Simulation summary

Q: What does MACE-MPA-0 (machine-learned potential) give for O at the N position in IrSr3N3 in P6_3/m, #176 (1 in 12)?
A: The substitutional energy is -3.3 eV.

Task: estimate the r²SCAN+SOC result for Ti at the Nb position in NiMoNb2 in P4/mmm, #123 (1 in 16) (remark: doubtful: it includes the strain energy of another functional's geometry).
Answer: substitutional energy -0.6 eV